Simulation summary

crystal	symmetry	system	theory	remark	result
first transition state in the aqueous cleavage of the Ti-N bond of Ti(OH)3-NHTi(OH)3 (a cluster model of the oxidised surface of a nitride of Ti) by two HF	-	3 further explicit waters, etchant at 1 mol/L, its parts already together, a path on which the metal first binds the new group; at this point: Ti-F forms and H transfer	ωB97M-V/SMD//B3LYP-D4	-	Wiberg bond index of the Ti–N bond to the leaving group 0.48; intrinsic atomic orbital (IAO) charge on the Ti center 1.41 e; IAO charge on the leaving N -0.93 e; forming-bond Ti–F Wiberg index 0.04
HZO (HfZrO4)	No. 7	carbon dopant on an oxygen site neighboring an oxygen-site vacancy, polar orthorhombic phase, Hf and Zr in alternate (001) planes, charge +1, spin 1/2, on the O site with 2 Hf and 2 Zr at a mean 2.19 Å and the O site with 2 Hf and 2 Zr at a mean 2.19 Å, about C1 symmetry, nucleus: Zr with 6 O at 2.06 to 2.28 Å and 1 C at 2.32 Å, 2.32 Å from the atom with the most spin	PBEsol on HSE06 geometries	this charge is never the stable one	quadrupole interaction constant eQV_zz/h for zirconium-91 -13.7 MHz; net unpaired spin inside the atomic Voronoi polyhedron 0.052 electrons
beta-Si3N4 (0001) with 6.0 OH and 6.0 NH groups per nm²	-	tricarbonyl(trimethylenemethane)ruthenium adsorbed on a full inhibitor layer of (dimethylamino)trimethylsilane (bound by SiMe3(NMe2) + H* → SiC3H9* + C2H7N; 2.0 per nm²), cell footprint 1.50 nm²	r²SCAN+rVV10	not checked against measurements; the slab has a lower form	adsorption energy for molecular (undissociated) adsorption, negative if favourable -0.45 eV
first-order saddle point on the gas-phase ligand-exchange pathway from In(CH3)3 + BCl3 to In(CH3)2Cl + BCl2CH3	-	via the spin-singlet route	ωB97X-D3(BJ)	-	abs(ν_imag) 318 cm^-1; Hirshfeld charge of the first reactant fragment 0.00 e
orthorhombic dimolybdenum carbide	-	crystal structure from r2SCAN, cell edges a, c, b in order of increasing length	PBEsol + Boltzmann transport with a constant mean free path	the same calculation in r2SCAN missed its lab check	initial slope dρ_H/dB of the ordinary Hall resistivity for B ∥ a at 295 K (negative if electron-like) -2.95 ×10⁻¹⁰ m³/C; ordinary Hall coefficient for B ∥ b and ωcτ ≪ 1 at 295 K (RH < 0 for electrons) 1.15 ×10⁻¹⁰ m³/C; low-field ordinary Hall coefficient RH at 295 K for B ∥ c -1.34 ×10⁻¹⁰ m³/C; ordinary Hall effect (OHE) coefficient averaged over orientations at 295 K (weak field, negative for electrons) -1.05 ×10⁻¹⁰ m³/C
gas-phase reaction [MgBr2]2 → 2 MgBr2	-	-	r²SCAN-D4//PBE0-D3(BJ)	not checked against measurements	dissociation enthalpy (T = 298 K) 160.2 kJ/mol
a-InGaZnO4 obtained at a quenching rate of 3 K ps⁻¹	-	O atom (bonded to 3 In and 1 Ga; 3.81 Å from the defect) at an O vacancy holding one H (charge -1; as H on metal; the missing O was bonded to 3 Ga; nearest metals Ga at 1.9 Å, Ga at 2.4 Å, Ga at 2.5 Å, Ga at 2.7 Å and Zn at 3.4 Å)	HSE06 on r²SCAN geometries	such values missed their lab check; a learned potential made the glass; it may ionize in a larger cell; metals trap two of the electrons, and in HSE06 such forms are almost never as stable as charge +1; the sign means little, as η is near 1	¹⁷O QCC (C_Q) -3.03 MHz
SnS⁻ + S dissociation channel of isolated SnS2⁻	-	-	ωB97M-V//ωB97X-D3(BJ)	not checked against measurements	fragmentation energy at 0 K 3.68 eV
4H-SiC	P63mc	Ir on C's site, 4H polytype, quasi-cubic (k) C site, charge +1, no free-carrier scattering, averaged over directions	HSE06 (partly with r²SCAN force constants) + T-matrix and Boltzmann transport	the same calculation in r2SCAN missed its lab check on dopants that give free carriers; the defect's scattering is probably a little low; from a small supercell, whose images affect the defect strongly	defect density threshold for 10% suppression of κph at T = 300 K 1.5e+18 cm^-3; defect density threshold for 50% suppression of κph at T = 300 K 3.2e+19 cm^-3
gaseous Me2O	-	name: dimethyl ether	ωB97M-V//ωB97X-D3(BJ)	-	vertical ionization energy 10.03 eV; first adiabatic ionization energy 9.73 eV
CrB-type nickel monoboride	-	single-crystalline, specularity parameter p = 0, average over crystal orientations	PBEsol + a Boltzmann size-effect model	not checked against measurements; its bulk resistivity comes from a calculation that missed its lab check	ρ(295 K) of a square wire, w = h = 5 nm 32.9 μΩ-cm; ρ(295 K) of a square wire, w = h = 10 nm 21.3 μΩ-cm; ρ(295 K) of a square wire, w = h = 20 nm 15.5 μΩ-cm; ρ(295 K) of a square wire, w = h = 50 nm 12.1 μΩ-cm
polar orthorhombic ZrO2 (space group 29) with cation-site Sr at 3.12% and compensating O vacancies on 1.56% of the O sublattice	-	(111) epitaxial film, biaxial strain of 0%, alloy modelled by one Zr31SrO63 SQS, spatially uniform switching by oxygen transit through the metal planes, via Pbcm	HSE06 on r²SCAN+rVV10 geometries	-	calculated Eg (at the transition state) 4.88 eV